First-principles data

Compound, Space group, System, Theory, Remark, Result
aqueous-phase reaction of F⁻ with SiH2F-SiH3 (Si cluster model) that breaks the Si-Si bond, -, "associative pathway, 3 additional explicit waters, etchant concentration 1 mol/L", r2SCAN-D4/SMD//B3LYP-D4, "this method missed its lab check; no saddle was found, so a constrained structure stands in for it", free energy of the Si–F bond-forming transition state TS1 relative to the isolated reactants at 25 °C 29.1 kJ/mol; Gibbs free energy of TS3 (Si-O bond formation) relative to the separated reactants at 25 °C 69.2 kJ/mol
the aqueous cleavage of the Ge-O bond of GeF3-OSiH3 (a cluster model of SiGe's oxide) by H3PO4, -, "3 further explicit waters, etchant at 1 mol/L, associative path", LC-ωPBE-D3(BJ)/SMD//B3LYP-D4, this method missed its lab check; the change with temperature is unreliable, log10 of the Eyring rate constant per bond (s⁻¹) at 80 °C and 1 M etchant 5.1; log10 of the Eyring rate constant per bond (s⁻¹) at 160 °C and 1 M etchant 5.4
"SiH3O⁻ formation from gaseous SiH(OSiH3) by electron-induced ion-pair dissociation, leaving SiH⁺", -, -, r2SCAN-D4//ωB97X-D3(BJ), not checked against measurements, thermochemical threshold Eth(0 K) 10.16 eV
gas-phase dissociation Zn(SMe)2 → Zn(SMe) + SMe, -, -, CCSD(T)//ωB97X-D3(BJ), not checked against measurements, bond dissociation energy at 0 K 3.39 eV
solution-phase reaction Si(CH3)3(OCH2CH3) + H2O → CH3CH2OH + Si(OH)(CH3)3 (solvent: water), -, "1 M undissociated species in pure water, implicit solvent only", PBE0-D3(BJ)/SMD//B3LYP-D4, checked against only a few measurements, ΔG at 25 °C -9.7 kJ/mol
"Ga-doped layered hexagonal Al0.83Sc0.17N (33.3% of cation sites, layers held flat)", -, "fully relaxed, single Al24Ga16Sc8N48 SQS", DFT-PBEsol, -, unit-cell parameter a 3.376 angstrom; unit-cell dimension along the c axis 4.361 angstrom
Fe + Co system (two neutral atoms in free space), -, "lowest-energy electronic solution found, vs. two non-interacting atoms", scalar-relativistic Hartree-Fock, not checked against measurements, pair interaction energy at an interatomic distance of 1.2 Å 32.65 eV; pair interaction energy at an interatomic distance of 1.3 Å 23.50 eV; pair interaction energy at an interatomic distance of 1.4 Å 16.66 eV; pair interaction energy at an interatomic distance of 1.5 Å 11.79 eV; pair interaction energy at an interatomic distance of 1.6 Å 8.461 eV; pair interaction energy at an interatomic distance of 1.8 Å 4.705 eV
LaPdPb, P-62m, r2SCAN structure, PBEsol + Boltzmann transport with a constant relaxation time, the same calculation in r2SCAN missed its lab check on Hall coefficients for a constant mean free path; so anisotropic that a polycrystal's value can lie far from the mean, "ordinary RH (B ∥ a, B → 0, 295 K) 5.37 ×10⁻¹⁰ m³/C; 295 K low-field ordinary Hall coefficient (B along c, electrons negative, holes positive) -17.1 ×10⁻¹⁰ m³/C; direction-averaged ordinary low-field Hall coefficient RH at 295 K (negative for electrons) -2.13 ×10⁻¹⁰ m³/C"
β-ZrF4(100) carrying one extra ZrF4 formula unit, -, "reaction Zr* + 4 F* + Al(CH3)3(g) → ZrF3(CH3)(g) + AlF(CH3)2(g) at the added Zr atom (originally bonded to 6 F), cell area 1.54 nm²", r2SCAN+rVV10, this method missed its lab check on which materials etch, overall ΔE per removed atom 2.25 eV
amorphous HfO2 with 6.7 OH/nm², -, "H2O adsorbed on a full inhibitor layer of acetylacetone (enol) (bound by Hacac + OH* → C5H7O2* + H2O; 3.3 per nm²), 1.19 nm² periodic slab, gas held at 10 Pa", transition-state theory on HSE06-D3(BJ)//r2SCAN+rVV10, r2SCAN+rVV10 missed its lab check on layers' densities and losses; one patch of a glass that a learned potential made, "log10(equilibrium coverage) of the molecularly adsorbed species at 250 °C, as a fraction of sites and with reactions neglected -4.8"
InGaZnO4, #10, "H-Li pair (H_i–Li_Zn), ordered cation sublattice, most stable configuration taken separately for each charge state", hybrid DFT (HSE06), the supercell may bias an open shell's anisotropy; not checked against measurements, "hydrostatic strain-induced shift in formation energy for charge state q = +1 at ΔV/V = -1.5%, with EF at the valence band maximum 48 meV; hydrostatic strain-induced shift in formation energy for charge state q = +1 at ΔV/V = +1.5%, with EF at the valence band maximum -57 meV; strain-induced shift in formation energy under -2% in-plane biaxial strain on (001), q = +1, EF = E_VBM -123 meV; strain-induced shift in formation energy under +2% in-plane biaxial strain on (001), q = +1, EF = E_VBM 104 meV; strain-induced shift in formation energy for charge state q = +1 with EF at the valence band maximum, uniaxial stress along [100], ε = -1% -14 meV; strain-induced shift in formation energy for charge state q = +1 with EF at the valence band maximum, uniaxial stress along [100], ε = +1% 11 meV"
the aqueous oxidation of the Ge-Ge bond of GeHF2-GeH3 (a cluster model of germanium) by HO2⁻, -, "3 further explicit waters, etchant at 1 mol/L, multistep oxidation", LC-ωPBE-D3(BJ)/SMD//B3LYP-D4, this method missed its lab check, "Gibbs free energy of the reactant complex relative to the separated reactants at 25 °C 22.2 kJ/mol; Gibbs free energy of the intermediate (adduct) relative to the separated reactants at 25 °C -24.2 kJ/mol; Gibbs free energy of TS2 (Ge–O formation, Ge–Ge and O–O cleavage, H transfer) relative to the separated reactants at 25 °C 88.8 kJ/mol; Gibbs energy ΔG of the post-reactive complex relative to the reactants at infinite separation (25 °C) -422.0 kJ/mol"
the gas-phase dissociative ionization e⁻ + MoCp2(NH2) → MoCp(NH2)⁺ + Cp + 2 e⁻, -, -, r2SCAN-D4//ωB97X-D3(BJ), not checked against measurements, thermochemical threshold Eth(0 K) 9.25 eV
Heusler LiNi2Sn, -, -, RPBE + Boltzmann transport, the same calculation in r2SCAN missed its lab check; the lattice has imaginary phonons at 295 K in one or more functionals, resistivity due to electron-phonon scattering at 673 K 23.1 uOhm cm
a free-standing (001) film of 6 cation layers cut from anatase (I41/amd) TiO2, -, "at +2% biaxial strain, bare", PBEsol on r2SCAN+rVV10 geometries, not checked against measurements, "surface energy (mean of both faces, relative to the equally strained crystal) 1.1 J/m2; vacuum-level difference ΔE_vac between the two sides (absolute value) 0.00 eV"
gaseous SiCpF⁻, -, "doublet, rearranged, anion of: (cyclopentadienyl)fluorosilicon", ωB97X-D3(BJ), the ion is at best metastable, minimum internuclear distance r_min(Si–C) 2.097 angstrom; d(Si–F) 1.697 angstrom
"hydrogenated amorphous silicon carbonitride (a-SiCN:H, 39 at.% H, Si36N22C28H54 cell)", -, "reaction Si-N + HF → Si-F + H-N of one molecule with one Si-N bond, one representative scissile bond of 1.73 Å making angles of 100° and 131° at N, first shells: 1 H and 3 N around the attacked Si, 3 Si around the leaving N", rev-vdW-DF2 on r2SCAN+rVV10 geometries, the same calculation in r2SCAN+rVV10 missed its lab check on reaction energies; the glass is a bond-switching model; the attacked bond doesn't fully break, ΔEr with respect to the isolated gas molecule and the empty glass host (exothermic if < 0) -0.10 eV
gaseous SnH3(vinyl), -, name: trihydrido(vinyl)tin, ωB97X-D3(BJ), -, Hirshfeld charge of the tin atom 0.40 e; Hirshfeld charge on each terminal H atom bonded to the central Sn -0.09 e; net charge on the vinyl ligand from Hirshfeld population analysis -0.13 e
PdSi, #62, at stoichiometry, PBEsol + transition-state theory with r2SCAN vibrations, the same calculation in r2SCAN missed its lab check on diffusion in compounds; a lower path may exist, "Ea(Df.u., ∥ b, 300 °C) for net transport of whole formula units, non-tracer 2.53 eV; log10[Df.u. (cm² s⁻¹)] for net mass transport, not tracer diffusion, at 100 °C, ∥ b -35.5; log10[Df.u. (cm² s⁻¹)] for net mass transport, not tracer diffusion, at 300 °C, ∥ b -23.6; log10[Df.u. (cm² s⁻¹)] for net mass transport, not tracer diffusion, at 400 °C, ∥ b -20.3"
amorphous-phase Ga2O3, -, "O atom (bonded to 3 Ga at 1.87 to 2.08 Å), undefected host, quenched structure no. 4", LAK on r2SCAN geometries, "such values missed their lab check; a learned potential made the glass; the sign means little, as η is near 1", ¹⁷O C_Q -4.22 MHz
amorphous SiO2 with 4.1 OH/nm², -, "reaction O-[C4H12NSi]* + Hf(OtBu)4 → O-Hf(OtBu)3* + [C4H12NSi]OtBu (Hf(OtBu)4 = tetrakis(tert-butoxo)hafnium) at a full inhibitor layer of bis(dimethylamino)dimethylsilane (bound by SiMe2(NMe2)2 + H* → SiC4H12N* + C2H7N; 2.1 per nm²), less one molecule per cell,, supercell area of 1.45 nm²", HSE06-D3(BJ)//r2SCAN+rVV10, "not checked against measurements; from a constrained structure, not a true saddle; one patch of a glass that a learned potential made; the reference layer relaxed to a lower form; the slab has a lower form", TS energy relative to separated reactants 0.98 eV
monoclinic (P21/c) Hf0.5Zr0.5O2 with Al on 12.5% of the cation sites and Ta on 12.5% of the cation sites, -, "stress-free, one quasi-random Hf12Zr12Al4Ta4O64 cell", r2SCAN+rVV10, -, ECN(Ta) 6.4; average bond length of Ta 2.030 angstrom; ECN(O) 3.2; average bond length of O 2.086 angstrom
"polar orthorhombic (Pca21) HfO2 with Al on 12.5% of the cation sites and compensating vacancies on 3.12% of the O sites, with the dopants filling adjacent cation planes in turn, normal to the polar phase's a axis", -, "stress-free, Hf28Al4O62 cell, uniform polarization reversal through the tetragonal structure", r2SCAN+rVV10, the tetragonal structure is distorted, "mean anion displacement between the two polarization states, relative to the cations 0.394 angstrom; path-averaged Z* per anion -1.92 e"
rocksalt AlN co-doped with 4.17% Ca on the cation sublattice and 4.17% O on the anion sublattice, -, "fully relaxed, single Al46Ca2N46O2 SQS", DFT-PBEsol, the same calculation in HSE06 missed its lab check, computed Eg (counting any defect levels) 4.2 eV
α-Sb2Te3, -, Hf atom occupying a Sb lattice site (Hf_Sb), r2SCAN+rVV10, -, "shortest Hf–Te separation, defect charge +1 2.91 angstrom; displacement of Hf from the lattice site in charge state +1 0.19 angstrom"
the first transition state in the aqueous oxidation of the Si-Si bond of SiH2(OH)-SiH(SiH3)2 (a cluster model of silicon) by peracetic acid, -, "3 further explicit waters, etchant at 1 mol/L, multistep oxidation; at this point: Si-O forms and H transfer", B3LYP-D4/C-PCM, -, d(Si–Si) for the bond to the leaving group 2.349 angstrom; magnitude of the imaginary frequency ν‡ 146 1/cm; interatomic distance r(Si-O) for the developing bond 2.205 angstrom; angle θ between the incipient bond and the bond to the leaving group (LG) 86 deg
uncharged aqueous species [Sb(C6H6O7)(OH)], -, "distorted seesaw, singlet, ligand bound by 1 alcohol O and 2 carboxyl O, protonated at carboxyl O ×2; ligand, in any protonation state: citrate", ωB97M-V/SMD//B3LYP-D4 with no outer waters, -, HOMO energy level (E_HOMO) -10.209 eV; lowest virtual orbital energy εL (possibly a diffuse state) 0.390 eV; continuum-model energy of solvation -127.5 kJ/mol; dipole magnitude 8.15 D
N on O's site in amorphous In-Zn oxide (In:Zn = 2:1), -, "at an O site originally bonded to In at 2.05 Å, In at 2.11 Å, In at 2.13 Å", DFT (r2SCAN), "a learned potential made the glass; not checked against measurements, and a related check on crystals missed; a single hole may be bound too weakly; one site in one model", E_CBM - E(1+/0) 0.45 eV; E_CBM - E(0/1-) 0.08 eV; E(1+/0) - E_VBM 0.50 eV; E(0/1-) - E_VBM 0.86 eV
gas-phase electron-impact dissociative ionization B(SH)3 + e⁻ → SH⁺ + B(SH)2 + 2e⁻, -, -, r2SCAN-D4//ωB97X-D3(BJ), not checked against measurements, thermochemical threshold Eth(0 K) 14.46 eV
breaking of the Si-O bond of SiF3-OH by acid hydrolysis with H3O⁺ as the aqueous etchant, -, "associative pathway, 3 additional explicit waters, etchant concentration 1 mol/L", PBE0-D3(BJ)/SMD//B3LYP-D4, "this method missed its lab check; the change with temperature is unreliable; probably too high, as the hydronium must stay beside the bond", log10 of the Eyring rate constant per bond (s⁻¹) at 80 °C and 1 M etchant 1.2; log10 of the Eyring rate constant per bond (s⁻¹) at 160 °C and 1 M etchant 1.2
reaction iPr-dad* → 2 CH3CH(CH3)NCH* on Ni/Si-terminated NiSi(111), -, "iPr-dad: 1,4-diisopropyl-1,4-diazabutadiene", RPBE//rev-vdW-DF2, "the barrier may be too low, as DFT didn't follow the whole path", "Ea,app (from the gas-phase reactant) -0.76 eV"
diamond cubic Si, Fd-3m, "In on Si's site next to a vacancy of Si, charge -2, spin 1/2, about C2h symmetry, nucleus: Si with 4 Si at 2.35 to 2.36 Å, 3.91 Å from the atom with the most spin, mean of 4 alike", DD-PBE0 on HSE06 geometries, -, spin-up minus spin-down electron count in the atom's Voronoi cell 0.015 electrons